Calculated properties

PET-MAD-S 1.6 (machine-learned potential) predicts that TiTaSb [I4/mmm] has a C11 of 119.8 GPa, a C12 of 121.8 GPa, a C13 of 84.00 GPa, a C33 of 229.3 GPa and a C44 of 41.30 GPa.
HISS gives Hf4InGaN2 [P-6m2] a density of states within about 0.2 eV of the Fermi energy of 0.246 states/eV per atom.
rVV10 predicts that the Cr(V) defect in Hf2VTe6 [P-1] (1 in every 4 substituted) has a substitution energy E_sub of 0.2 eV.
hybrid DFT (HSE06) gives the (110) surface of Ca2AuGa [P4/mmm] (5.0 Å film) a work function of 2.9 eV.
DFT (LDA) gives the (11-20) surface of LaCuS2 [P3m1] (10.1-Å-thick slab) (remark: doubtful: it includes the strain energy of another functional's geometry) an E_surf of 0.7 J m⁻².
DFT (r2SCAN) gives a neutral In vacancy (site 2 of 3) in ScInN2 [P4mm] (48-atom cell) a mean radial displacement of the defect's first coordination shell (positive outward) of 0.120 angstrom and a largest atomic shift in the host crystal of 0.158 angstrom.
r2SCAN+D3(BJ) gives a sheet of AgSb2Te4 [R-3m] (1 layer) a work function of 4.9 eV.
hybrid DFT (HSE06) gives Y2Zn3 [Cmcm] (remark: doubtful: it includes the strain energy of another functional's geometry) a formation energy per atom of -0.4 eV/atom.
hybrid DFT (HSE06) gives the (110) surface of Sc5Sb4S [I4/mmm] (11.4-Å-thick slab) (remark: doubtful: it includes the strain energy of another functional's geometry) an E_surf of 0.5 J m⁻².
DFT-PBEsol predicts that the (100) surface of Ti2VC3 [I4/mmm] (6.0 Å film) has a density of states within about 0.2 eV of the Fermi energy of 0.519 states/eV per atom.
hybrid DFT (HSE06) predicts that the (100) surface of YRh2Ga2 [P4/nmm] (6.3 Å film) (remark: doubtful: it includes the strain energy of another functional's geometry) has an E_surf of 1.5 J m⁻².
hybrid DFT (HSE06) gives Hf4AuGeN2 [P-6m2] a density of states within about 0.4 eV of the Fermi energy of 0.315 states/eV per atom.
SevenNet-0+D3(BJ) (machine-learned potential) gives Ba2Sr2Zn3F14 [P3] a volume of 15 Å3/atom.
OFR2 predicts that the neutral V(C) defect (next to 2 Nb, 3 Ta and 1 Ti) in Ta3Nb2TiC6 [P-1] (cell size N_atoms = 24) has a density of states within about 0.4 eV of the Fermi energy of 0.333 states/eV per atom.
AM05 gives the neutral V(Zn) defect (site 2 of 2) in a sheet of Zn2In2S5 (36-atom host supercell, chemical potentials taken from the elemental phases) (remark: doubtful: it includes the strain energy of another functional's geometry) an E_form of 0.6 eV.
hybrid DFT (HSE06) gives the (110) surface of potassium hexafluoronickelate (K2NiF6) [Fm-3m] (11.4-Å-thick slab) an ionization potential of 10.1 eV.